{"formula": "ordered Ge₀.₂₅Si₀.₇₅O₂", "sg": "Pmmm", "xc": "DFT (PBE)", "calculated smallest direct gap [eV]": 3.951}
{"formula": "InGa₂N₃", "sg": "I-4m2", "case": "uniaxially strained by -1% along [001]", "xc": "GW (G0W0@PBE)", "calculated smallest direct gap [eV]": 1.488}